a free-standing (110) slab of tetragonal (P42/nmc) HfO2 with 6 cation layers (indexed with a = 3.6 Å, b = 3.6 Å, c = 5.2 Å, no adsorbates, symmetry imposed) was studied in PBEsol on r²SCAN+rVV10 geometries (remark: not checked against measurements), where its energy of the crystal that it was cut from relative to the bulk monoclinic (P21/c) phase equals 134.8 meV per cation.

a free-standing (001) film of 2 cation layers cut from polar orthorhombic (Pca21) ZrO2 (polar axis c, in-plane lattice relaxed, with areas as cut, bare, faces named by its polarization as cut) was studied in one-shot HSE06 on r²SCAN+rVV10 orbitals and geometries (remark: not checked against measurements), where its energy of the crystal that it was cut from relative to the bulk monoclinic (P21/c) phase equals 62.4 meV per cation.

a free-standing (100) slab of tetragonal (P42/nmc) Hf0.5Zr0.5O2 with 4 cation layers (indices based on a 3.6 × 3.6 × 5.2 Å unit cell, layered Hf/Zr ordering, bare surfaces) was studied in HSE06 on r²SCAN+rVV10 geometries (remark: not checked against measurements), where its energy of the crystal that it was cut from relative to the bulk monoclinic (P21/c) phase equals 124.3 meV per cation.